DFT results

zinc-blende ZnS (F-43m), -2.4% biaxial strain in the (001) plane
functional: HSE06 hybrid DFT
calculated band gap: 3.5 eV
measured: unstrained ZnS (zinc blende, F-43m): band gap 3.68 eV (direct, bulk)